metal-insulator-metal stack of monoclinic (010) HfO2 with (001) TiN electrodes, O atom (bonded to 1 Si at 1.61 Å and 1 Hf at 2.00 Å with an angle of 141°; bonded to the added Si; 4.1 Å into the monoclinic HfO2(010) from the electrode's outer plane) at Si on Hf's site (3.1 Å into the monoclinic HfO2(010) from the electrode's outer plane) in a stack / LAK ΔSCF on r²SCAN geometries (remark: atoms' shifts narrowly missed their lab check; one small model of the interface; the stack has a lower, rebuilt form; includes a wider rearrangement of the stack) / core-level O 1s binding-energy shift (relative to the same atom without the defect): 1.41 eV
amorphous In-Ga-O with In:Ga = 3:1, In atom (bonded to 5 O at 2.01 to 2.24 Å), non-defective cell, melt-quench realization 7 / r²SCAN with semicore states (remark: such values missed their lab check, which had only other elements; a learned potential made the glass; the sign means little, as η is near 1) / quadrupole coupling C_Q of ¹¹⁵In: 292 MHz
polar orthorhombic (Pca21) HfO2 with Ga on 9.38% of the cation sites and V on 9.38% of the cation sites, stress-free, one quasi-random Hf26Ga3V3O64 cell / r²SCAN+rVV10 / mean Born effective charge of Ga: 3.50 e / mean Born effective charge of Hf: 5.27 e / mean Born effective charge of V: 5.48 e / mean Born effective charge of O: -2.56 e
Cu2Lu in Imma, orthorhombic / HSE (remark: not checked against measurements) / product ρλ of resistivity and mean free path (constant mean free path, along a): 8.02 ×10⁻¹⁶ Ω m² / product ρλ of resistivity and mean free path (constant mean free path, along b): 14.2 ×10⁻¹⁶ Ω m² / product ρλ of resistivity and mean free path (constant mean free path, along c): 14.8 ×10⁻¹⁶ Ω m² / product ρλ of resistivity and mean free path (constant mean free path, averaged over directions): 11.4 ×10⁻¹⁶ Ω m²